Simulation summary

optB88-vdW//rev-vdW-DF2 run on the reaction Ru(Me-amd)2(CO)2* → Ru(Me-amd)(CO)2* + Me-amd* on Ru(10-15) precovered with 17.7 Si per nm², 1.69 nm² cell, Me-amd: N,N'-dimethylacetamidinate (remark: this method puts whole depositions too far uphill; the surface itself rearranges; the layer rearranges into a lower form than its reference; the layer is metastable) finished: surface reaction energy ΔE, each adsorbate in its own cell = -2.64 eV
r²SCAN on HSE06 geometries run on 4H-SiC (space group P6_3mc, no. 186), P-for-C substitution adjacent to a Mg-for-Si substitution (P_C–Mg_Si), 4H polytype, charge +1, spin 1, on the quasi-cubic site of C and the quasi-cubic site of Si, about Cs symmetry, nucleus: C with 3 Si at 1.85 to 1.89 Å and 1 Mg at 2.11 Å, with the most spin, mean of 2 alike finished: site spin magnetisation (Voronoi-cell integration) = 0.531 electrons
r²SCAN+rVV10 run on SiH2(NHtBu)2 adsorbed on hydroxylated wurtzite ZnO(0001), with 5.6 bridging OH per nm², coverage 0.69 per nm², intact (remark: the slab has an unscreened polarization field; a bond of the surface opens) finished: net charge of the adsorbed species by Bader partitioning = 0.29 e, E_vac(after adsorption) − E_vac(before adsorption) = 0.84 eV
RPBE//rev-vdW-DF2 run on the reaction Ni(acac)2* → Ni(CH3C(O)CC(CH3)O)(acac)* + H* on Al/Ni-terminated NiAl(110) precovered with 1.2 acac per nm², 1.64 nm² cell, acac: acetylacetonate (remark: the barrier may be far too high, as the path may not begin at the reactant's lowest pose; the reactant is unbound in this method, so this means little) finished: ETS − EIS, with the adsorbed reactant as initial state = 1.42 eV